Simulation summary

ζ′-SnAu5
functional: PBEsol
remark: doubtful: the k-mesh, or the interpolation on it, may be too coarse
near-Fermi-level density of states (DOS, window half-width ≈ 0.4 eV): 0.259 states/eV per atom

TaMoN2 (tantalum molybdenum nitride) in P-3m1, neutral vacant Mo site, 36-site supercell
functional: r2SCAN
near-Fermi-level density of states (DOS, window half-width ≈ 0.4 eV): 0.317 states/eV per atom

ordered Ta0.5Nb0.5C in P-6m2
functional: PBEsol
remark: doubtful
near-Fermi-level density of states (DOS, window half-width ≈ 0.4 eV): 0.386 states/eV per atom

Ba4Pd8P3NSb4 in I4mm
functional: PBEsol
remark: doubtful
near-Fermi-level density of states (DOS, window half-width ≈ 0.4 eV): 0.429 states/eV per atom

Zr3HfCN3 in Pmmm
functional: revPBE
near-Fermi-level density of states (DOS, window half-width ≈ 0.4 eV): 0.288 states/eV per atom

PtSnMn2Cu4S8 in Amm2
functional: PBE
near-Fermi-level density of states (DOS, window half-width ≈ 0.4 eV): 0.417 states/eV per atom
spin polarization near EF: 28.59 %
maximum local spin moment: 3.433 μB

Hf2Ga in I4/mcm
functional: PW91
near-Fermi-level density of states (DOS, window half-width ≈ 0.4 eV): 0.933 states/eV per atom

ordered Sn0.125Ge0.75Si0.125 in P3m1, neutral Ge-on-Sn antisite, 32-site supercell
functional: TPSS
near-Fermi-level density of states (DOS, window half-width ≈ 0.4 eV): 0.067 states/eV per atom